Computed values

The neutral point defect Hf_Nb in Hf3NbC2Si2 (space group P3m1) (32-atom supercell, elemental reference states) was studied in r²SCAN, where its formation energy equals -0.54 eV.
Within r²SCAN, MgPt2Al intermetallic (space group I4/mmm) is found to have a lattice parameter along the a axis of 4.094 Å, a c lattice constant of 7.042 Å, a D_calc of 12.42 g/cm³, an average nearest-neighbor distance ⟨dNN⟩ of 2.700 Å and a shortest interatomic contact of 2.700 Å.
The point defect Ag_Ni in L12 Ni3Sn (substituted fraction x = 1/24) was studied in r²SCAN, where its lattice parameter along the a axis equals 3.711 Å, its mean dopant–neighbour distance over the 12 closest atoms equals 2.684 Å and its volumetric strain based on volume per atom equals 1.836 %.
CuInSn intermetallic (space group P4/nmm) was studied in N12, where its cell volume per atom equals 21.3 Å3/atom.
A (110) film of BaInTaO5 (about 11 Å thick (on the ordered crystal's own axes), with Pb for the outermost Ba) was studied in r²SCAN, where its VBM depth below vacuum equals 6.64 eV.
A neutral Si-on-Ni antisite in Hf2NiSi3 (space group Fmmm) (36-atom cell, from the pure elements) was studied in GGA-PBEsol, where its formation energy equals 3.04 eV.
Within PET-OMAD-S (machine-learned potential), PtPd4Ag4 (space group I4/mmm) is found to have an elastic stiffness coefficient c44 of 79.39 GPa, a Hill-averaged Poisson ratio of 0.352, a polycrystalline longitudinal sound velocity of 4.253 km s⁻¹, a transverse wave speed cT in a polycrystalline solid of 2.034 km s⁻¹ and a Debye temperature ΘD from the average sound velocity of 273.8 K.
Within GGA-PBEsol, the (100) surface of NiCu2Al intermetallic (space group I-4m2) (slab thickness = 7.2 Å) is found to have a work function Φ of 4.63 eV.
Vanadium on the Nb site in NbRh2Pt intermetallic (space group P4/mmm) (substituted fraction x = 1/8) was studied in GGA-PBEsol, where its ΔE_sub equals 0.83 eV.
Within GGA-PBEsol, VNiGa intermetallic (space group P63/mmc) is found to have a formation energy of -0.31 eV per atom.
Within r²SCAN, the cesium potassium indium fluoride Cs2KInF4 (space group Cm) is found to have a hole effective mass mh* harmonically averaged over directions of 2.591 m_0, a modulus of rigidity (Hill average) of 6.14 GPa, a VRH Young's modulus of 16.68 GPa, a Cs3InF4–K3InF4 mixing energy (R3m endmembers as reference) of 26.77 meV atom⁻¹, a Hill-averaged Poisson ratio of 0.358 and a polycrystalline longitudinal sound velocity of 2.593 km s⁻¹.
ordered Sc0.625Ga0.375N (space group P2/m) was studied in DD-r2SCANH, where its calculated maximum bandgap in the neighbourhood of the Fermi energy equals 2.262 eV and its calculated HOMO-LUMO gap equals 2.262 eV.
Within r2SCAN+SOC, the (010) surface of BaCa2Au2 intermetallic (space group Cmc21) (slab thickness = 14.6 Å) is found to have a work function Φ of 2.69 eV.
Co substituting for Si in reidite (ZrSiO4) (space group I41/a) (1 in 4) was studied in evGW0@r2SCAN, where its calculated HOMO-LUMO gap equals 2.806 eV.
Within HSE12s, the point defect As_Ge in tantalum germanide TaGe (space group P213) (substituted fraction x = 1/16) is found to have a DOS near EF (about ±0.4 eV) of 0.270 states/eV per atom.
Within r2SCAN+SOC, the neutral point defect V_Mo (site 2 of 7) in ordered W0.1875Mo0.8125 (space group Amm2) (supercell of 32 atoms) (remark: doubtful) is found to have a DOS near EF (about ±0.4 eV) of 0.545 states/eV per atom.
Within vdW-DF3-opt2, ordered W0.5Mo0.5Ge2 (space group Cmmm) (remark: doubtful: it includes the strain energy of another functional's geometry) is found to have a formation energy of -0.05 eV per atom.
The point defect S_Br (next to 2 Th) in a sheet of strontium thorium bromide SrThBr6 (substituted fraction x = 1/24) was studied in HSE, where its electron affinity χ equals 5.72 eV.
Within LDA, a (110) thin film of yttrium telluride Y5Te (approx. thickness 13 Å, Lu instead of the outermost Y) is found to have a work function Φ of 3.21 eV.
Within GGA-PBEsol, a sheet of Mo2STe3 (remark: doubtful) is found to have a VBM depth below vacuum of 5.23 eV.
A (001) thin film of Fe4Al3 intermetallic (≈10-Å-thick layer, film plane {100} in the underlying cubic frame) was studied in PBEsol+DMFT, where its largest long-lived d-shell local moment in the paramagnetic state equals 1.356 μB, its largest instantaneous d-electron local moment equals 2.109 μB and its quasiparticle mass enhancement factor m*/mb equals 3.179.
InAsF6(11-20) (space group R-3) (slab thickness = 11.4 Å) was studied in HSE, where its calculated energy gap equals 5.38 eV.
Within Hartree-Fock, the point defect Sn_Sb in CaZnSbH (space group R3m) (12.5% Sn-doped) (remark: doubtful: a missing or small moment may come from starting with too little spin, or none) is found to have a net spin magnetisation per cell of 0.000 μB and a largest atomic spin magnetic moment of 0.000 μB.
Mg substituting for Ge in α-PbO2-type GeO2 (space group Pbcn) (1 in 8) was studied in r²SCAN, where its net spin magnetisation per cell equals 2 μB and its largest atomic spin magnetic moment equals 0.419 μB.
The (11-20) surface of rubidium lithium tin fluoride RbLiSnF6 (space group P312) (slab thickness = 10.8 Å) was studied in HSE12, where its VBM depth below vacuum equals 8.59 eV.
Si8C5Ge3 (space group Cm) was studied in rev-vdW-DF2, where its DOS near EF (about ±0.4 eV) equals 0.122 states/eV per atom.
P substituting for Se (next to 2 Mo and 1 Zr) in a sheet of ZrMoSe4 (1 in 24) was studied in r²SCAN, where its lattice parameter along the a axis equals 3.543 Å, its lattice constant b equals 12.22 Å, its geometric thickness (center to center of the outermost atoms) equals 3.432 Å and its relative variation of the area per atom equals 1.325 %.
Within GGA-PBEsol, Pd5Pt7Al4 intermetallic (space group Amm2) is found to have a formation energy of -0.70 eV per atom.
Within optB88-vdW, the (0001) surface of Nb2W5 (space group R-3m) (6.4 Å film) is found to have a DOS near EF (about ±0.2 eV) of 1.097 states/eV per atom.
Within r²SCAN, CdSnSCl2 (space group Cmcm) (remark: doubtful: it includes the strain energy of another functional's geometry) is found to have a formation energy of -1.04 eV per atom.
Within PBEsol+DMFT, the (110) surface of Ta3Cr intermetallic (space group P4/mmm) (slab thickness = 4.5 Å) is found to have a largest long-lived d-shell local moment in the paramagnetic state of 0.589 μB, a largest instantaneous d-electron local moment of 2.084 μB and a quasiparticle mass enhancement factor m*/mb of 1.184.
ordered Ga0.2Al0.8P0.8As0.2(010) (space group Cm) (slab thickness = 7.8 Å) was studied in HSE, where its electron affinity χ equals 4.08 eV.